Calculated properties

Crystal; Space group; Theory; Worst-axis resistivity scaling figure of merit ρ0 × λ [×10⁻¹⁶ Ω m²]
CdNi₄P₃; Imm2; r²SCAN; 21.3
BaCa2Ag6; P6/mmm; r²SCAN; 25.1
Zn₂Au₈Ti; C2/m; r²SCAN; 28.1
La2NTe; P4/nmm; r2SCAN+rVV10; 105